Calculated properties

Crystal	Case	Functional	Remark	Log10 of the rate of crossing the barrier in s⁻¹ (from the gas at 1 Torr, per free site, 100 °C)	Log10 of the rate of crossing the barrier in s⁻¹ (from the gas at 1 Torr, per free site, 200 °C)	Log10 of the rate of crossing the barrier in s⁻¹ (from the gas at 1 Torr, per free site, 300 °C)	Log10 of the rate of crossing the barrier in s⁻¹ (from the gas at 1 Torr, per free site, 400 °C)	Log10 of the rate constant of crossing the barrier in s⁻¹ (from the adsorbed state, 100 °C)	Log10 of the rate constant of crossing the barrier in s⁻¹ (from the adsorbed state, 200 °C)
(101)-oriented alpha-cristobalite SiO2 with a silanol number of 4.9 OH/nm2 (all single silanols)	reaction Ge-O-H* + InMe3 → Ge-O-InMe2* + CH4 (next cycle's ligand exchange; following O-H* + GeCl4 → O-GeCl3* + HCl and then O-GeCl3* + H2O → O-GeCl2(OH)* + HCl and then O-GeCl2(OH)* + H2O → O-GeCl(OH)2* + HCl and then O-GeCl(OH)2* + H2O → O-Ge(OH)3* + HCl; the grafted Ge is bonded to one O of the surface), 1.63 nm² cell	transition-state theory on r2SCAN+rVV10	this method missed its lab check on barriers	4.3	3.5	2.9	2.6	5.2	6.7